Computed values

When PtSi3P2 [P1, triclinic] is calculated with r2SCAN, the bulk modulus B is 134 GPa.